DFT results

Within r2SCAN meta-GGA, tetragonal Pd5ZnBi (P4/mmm) (+2% isotropic strain within the (001) plane) is found to have a lattice strain Δd/d_0 of the (001) planes of -2.869 %.
Within GGA-PBEsol, tetragonal dicobalt boride (I4/mcm) (+1.2% isotropic strain within the (001) plane) is found to have a lattice strain Δd/d_0 of the (001) planes of -1.273 %.
chalcopyrite zinc tin diarsenide (+1.5% isotropic strain within the (001) plane) was studied in HSE06 hybrid DFT, where its lattice strain Δd/d_0 of the (001) planes equals -1.423 %.
tetragonal Zr8V (I4/mmm) (-3% isotropic strain within the (001) plane) was studied in r2SCAN meta-GGA, where its lattice strain Δd/d_0 of the (001) planes equals 5.802 %.
Within r2SCAN meta-GGA, tetragonal SrPtCuGa2 (P4/nmm) (+1% isotropic strain within the (001) plane) is found to have a lattice strain Δd/d_0 of the (001) planes of -1.513 %.
Within HSE06 hybrid DFT, Al2GeSe (I-42d) (-0.8% biaxial strain in the (001) plane) is found to have a lattice strain Δd/d_0 of the (001) planes of 0.718 %.
tetragonal Pd7PbP2 (I4/mmm) (+2.4% isotropic strain within the (001) plane) was studied in r2SCAN meta-GGA, where its lattice strain Δd/d_0 of the (001) planes equals -2.178 %.
orthorhombic CuO2F (C222_1) (-3% isotropic strain within the (001) plane) was studied in r2SCAN+D3(BJ), where its lattice strain Δd/d_0 of the (001) planes equals 2.893 %.
Within r2SCAN meta-GGA, TiAu4 (I4/m) (-2% biaxial strain in the (001) plane) is found to have a lattice strain Δd/d_0 of the (001) planes of 3.256 %.
Within r2SCAN meta-GGA, tetragonal RuRh2In3 (I4/mmm) (+0.75% isotropic strain within the (001) plane) is found to have a lattice strain Δd/d_0 of the (001) planes of -0.754 %.
Mn8Ge (I4/mmm) (+0.8% biaxial strain in the (001) plane) was studied in r2SCAN meta-GGA, where its lattice strain Δd/d_0 of the (001) planes equals -1.131 %.
Within r2SCAN meta-GGA, tetragonal Mo2Al3 (I4/mmm) (+2.4% isotropic strain within the (001) plane) is found to have a lattice strain Δd/d_0 of the (001) planes of -1.774 %.
Within GGA-PBEsol, tetragonal MoFe2Pt3 (P4/mmm) (-2.4% isotropic strain within the (001) plane) is found to have a lattice strain Δd/d_0 of the (001) planes of 2.263 %.
tetragonal In2SnS (I-42d) (+3% isotropic strain within the (001) plane) was studied in r2SCAN meta-GGA, where its lattice strain Δd/d_0 of the (001) planes equals -3.477 %.
tetragonal Ru2Ir9Co (P4/mmm) (+1.2% isotropic strain within the (001) plane) was studied in GGA-PBEsol, where its lattice strain Δd/d_0 of the (001) planes equals -0.960 %.
tetragonal Ba4Co4SiGe3 (I4mm) (+1% isotropic strain within the (001) plane) was studied in r2SCAN meta-GGA, where its lattice strain Δd/d_0 of the (001) planes equals -0.844 %.
Cs2CrClBr5 (I4mm) (+2.4% biaxial strain in the (001) plane) was studied in r2SCAN meta-GGA, where its lattice strain Δd/d_0 of the (001) planes equals -3.123 %.
tetragonal Hf5Te4 (I4/m) (+1% isotropic strain within the (001) plane) was studied in r2SCAN meta-GGA, where its lattice strain Δd/d_0 of the (001) planes equals -1.297 %.
Within r2SCAN meta-GGA, tetragonal Ga2AlAs3 (I-4m2) (+1.2% isotropic strain within the (001) plane) is found to have a lattice strain Δd/d_0 of the (001) planes of -1.089 %.
tetragonal calcium titanium trioxide (I4/mcm) (-3% isotropic strain within the (001) plane) was studied in r2SCAN meta-GGA, where its lattice strain Δd/d_0 of the (001) planes equals 2.065 %.
tetragonal CaRuCuSi2 (I-4m2) (-0.5% isotropic strain within the (001) plane) was studied in r2SCAN meta-GGA, where its lattice strain Δd/d_0 of the (001) planes equals 0.486 %.
Within r2SCAN meta-GGA, tetragonal La-326 (I4/mmm) (-2.4% isotropic strain within the (001) plane) is found to have a lattice strain Δd/d_0 of the (001) planes of 1.684 %.
tetragonal CoAu5 (P4/mmm) (-0.75% isotropic strain within the (001) plane) was studied in GGA-PBEsol, where its lattice strain Δd/d_0 of the (001) planes equals 1.223 %.
tetragonal ScTa2Ga4 (I4/mmm) (+0.75% isotropic strain within the (001) plane) was studied in r2SCAN meta-GGA, where its lattice strain Δd/d_0 of the (001) planes equals -0.387 %.